Simulation summary

According to learned potential, on a structure that it relaxed and DFT didn't, a HfVS$_3$(001) slab [C2/m] (slab: large) has an adsorption energy of H by a learned potential, on a structure that it relaxed and DFT didn't of 0.14 eV, an adsorption energy of N by a learned potential, on a structure that it relaxed and DFT didn't of 0.04 eV and an adsorption energy of H less that of N by a learned potential, on a structure that it relaxed and DFT didn't of 0.10 eV.

According to learned potential, on a structure that it relaxed and DFT didn't, a Nb$_5$Ga$_3$Al$_{18}$(010) slab [Cmmm] (slab: large) has an adsorption energy of H by a learned potential, on a structure that it relaxed and DFT didn't of 0.18 eV, an adsorption energy of N by a learned potential, on a structure that it relaxed and DFT didn't of -0.92 eV and an adsorption energy of H less that of N by a learned potential, on a structure that it relaxed and DFT didn't of 1.10 eV.

According to learned potential, on a structure that it relaxed and DFT didn't, the (010) surface of K2PdTl2 [Cmce] (slab: large) has an adsorption energy of H by a learned potential, on a structure that it relaxed and DFT didn't of 0.31 eV, an adsorption energy of CO by a learned potential, on a structure that it relaxed and DFT didn't of -0.09 eV and an adsorption energy of H less that of CO by a learned potential, on a structure that it relaxed and DFT didn't of 0.41 eV.

At the learned potential, on a structure that it relaxed and DFT didn't level, a Nb$_4$O$_5$(010) slab [Cmmm] (slab: large) shows an adsorption energy of H by a learned potential, on a structure that it relaxed and DFT didn't of 0.31 eV.

According to learned potential, on a structure that it relaxed and DFT didn't, an Ir$_3$PtSn$_4$(10$\bar{1}$0) slab [P6$_3$/mmc] (slab: large) has an adsorption energy of H by a learned potential, on a structure that it relaxed and DFT didn't of -0.77 eV, an adsorption energy of S by a learned potential, on a structure that it relaxed and DFT didn't of -1.05 eV and an adsorption energy of H less that of S by a learned potential, on a structure that it relaxed and DFT didn't of 0.27 eV.

At the learned potential, on a structure that it relaxed and DFT didn't level, a VMo$_3$C$_3$(100) slab [Pm$\bar{3}$m] shows an adsorption energy of H by a learned potential, on a structure that it relaxed and DFT didn't of -0.75 eV, an adsorption energy of OH by a learned potential, on a structure that it relaxed and DFT didn't of -0.50 eV and an adsorption energy of H less that of OH by a learned potential, on a structure that it relaxed and DFT didn't of -0.25 eV.

According to learned potential, on a structure that it relaxed and DFT didn't, a SrLaGa$_3$O$_7$(221) slab [Cmm2] has an adsorption energy of H by a learned potential, on a structure that it relaxed and DFT didn't of -0.69 eV.

At the learned potential, on a structure that it relaxed and DFT didn't level, the (110) surface of ScAu2Ga [P4/mmm] (slab: large) shows an adsorption energy of H by a learned potential, on a structure that it relaxed and DFT didn't of 0.15 eV, an adsorption energy of S by a learned potential, on a structure that it relaxed and DFT didn't of -1.67 eV and an adsorption energy of H less that of S by a learned potential, on a structure that it relaxed and DFT didn't of 1.82 eV.

At the learned potential, on a structure that it relaxed and DFT didn't level, the (111) surface of NiGaSi [F-43m] shows an adsorption energy of H by a learned potential, on a structure that it relaxed and DFT didn't of -0.31 eV, an adsorption energy of CO by a learned potential, on a structure that it relaxed and DFT didn't of -0.90 eV and an adsorption energy of H less that of CO by a learned potential, on a structure that it relaxed and DFT didn't of 0.59 eV.

At the learned potential, on a structure that it relaxed and DFT didn't level, a FeCo$_7$Cu$_2$Te$_2$(0001) slab [P3m1] (slab: large) shows an adsorption energy of H by a learned potential, on a structure that it relaxed and DFT didn't of 0.89 eV, an adsorption energy of CO by a learned potential, on a structure that it relaxed and DFT didn't of -0.10 eV and an adsorption energy of H less that of CO by a learned potential, on a structure that it relaxed and DFT didn't of 0.99 eV.

According to learned potential, on a structure that it relaxed and DFT didn't, a Hf$_7$Pd$_{35}$Te$_{12}$(001) slab [I4/mmm] has an adsorption energy of H by a learned potential, on a structure that it relaxed and DFT didn't of 0.65 eV.

At the learned potential, on a structure that it relaxed and DFT didn't level, a Heusler Co$_2$NbAl(110) slab [Fm$\bar{3}$m] (slab: large) shows an adsorption energy of H by a learned potential, on a structure that it relaxed and DFT didn't of -0.91 eV, an adsorption energy of N by a learned potential, on a structure that it relaxed and DFT didn't of -1.84 eV and an adsorption energy of H less that of N by a learned potential, on a structure that it relaxed and DFT didn't of 0.93 eV.

At the learned potential, on a structure that it relaxed and DFT didn't level, a Na$_2$Pd$_2$Sb(010) slab [Cmce] (slab: large) shows an adsorption energy of H by a learned potential, on a structure that it relaxed and DFT didn't of -0.10 eV, an adsorption energy of CO by a learned potential, on a structure that it relaxed and DFT didn't of -0.63 eV and an adsorption energy of H less that of CO by a learned potential, on a structure that it relaxed and DFT didn't of 0.53 eV.

At the learned potential, on a structure that it relaxed and DFT didn't level, a LiTi$_9$Ta$_4$NS$_{25}$(0001) slab [P3] (slab: large) shows an adsorption energy of H by a learned potential, on a structure that it relaxed and DFT didn't of -0.28 eV, an adsorption energy of OH by a learned potential, on a structure that it relaxed and DFT didn't of 0.78 eV and an adsorption energy of H less that of OH by a learned potential, on a structure that it relaxed and DFT didn't of -1.07 eV.

At the learned potential, on a structure that it relaxed and DFT didn't level, an YNi$_3$Ga$_9$(10$\bar{1}$0) slab [R32] (slab: large) shows an adsorption energy of H by a learned potential, on a structure that it relaxed and DFT didn't of -0.28 eV, an adsorption energy of S by a learned potential, on a structure that it relaxed and DFT didn't of -1.88 eV and an adsorption energy of H less that of S by a learned potential, on a structure that it relaxed and DFT didn't of 1.61 eV.

According to learned potential, on a structure that it relaxed and DFT didn't, a PdPt$_2$As(010) slab [Cmcm] (slab: large) has an adsorption energy of H by a learned potential, on a structure that it relaxed and DFT didn't of -0.43 eV, an adsorption energy of S by a learned potential, on a structure that it relaxed and DFT didn't of -1.66 eV and an adsorption energy of H less that of S by a learned potential, on a structure that it relaxed and DFT didn't of 1.23 eV.